DFT results

| Crystal | Space group | Case | Method | Remark | Result |
|---|---|---|---|---|---|
| α-gallium oxide | - | K incorporated on the Ga sublattice ($\mathrm{K_{Ga}}$) | DD-RSH-CAM | - | K–O nearest-neighbour bond length for charge +1 2.24 Å; off-center distance of the K dopant, charge state +1 0.47 Å; K–O nearest-neighbour bond length for charge 0 2.24 Å; off-center distance of the K dopant, charge state 0 0.49 Å; K–O nearest-neighbour bond length for charge -1 2.21 Å; off-center distance of the K dopant, charge state -1 0.47 Å |
| yttrium aluminum garnet (YAG) | - | K incorporated on the Y sublattice ($\mathrm{K_{Y}}$) | r2SCAN meta-GGA | - | K–O nearest-neighbour bond length for charge -1 2.48 Å; off-center distance of the K dopant, charge state -1 0.01 Å |
| zirconia | Pca2$_1$ | K incorporated on the Zr sublattice ($\mathrm{K_{Zr}}$) | DD-RSH-CAM | - | K–O nearest-neighbour bond length for charge +1 2.44 Å; off-center distance of the K dopant, charge state +1 0.45 Å |
| Pb2ZrTiO6 | R3m | K on Zr's site | HSE06 hybrid DFT | this charge state isn't settled | K–O nearest-neighbour bond length for charge +1 2.39 Å; off-center distance of the K dopant, charge state +1 0.68 Å; K–O nearest-neighbour bond length for charge -1 2.48 Å; off-center distance of the K dopant, charge state -1 0.91 Å; K–O nearest-neighbour bond length for charge -3 2.30 Å; off-center distance of the K dopant, charge state -3 0.21 Å |